Simulation summary

## Ba3SrZn2W2O12 [No. 160], vacancy on the oxygen sublattice (V_O), on the 9b lattice site at 0.17, 0.83, 0.08
r²SCAN with HSE06 band edges results
remark: further charges may be stable
transition level above valence band (+2/0): 3.60 eV
transition level below conduction band (+2/0): 0.88 eV

## alpha-quartz SiO2 [No. 154], hafnium substitutional on silicon neighboring an aluminum substitutional on silicon (Hf_Si–Al_Si)
r²SCAN results
remark: the host may rearrange around Al_Si–Hf_Si(+1)
transition level above valence band (+1/0): -0.31 eV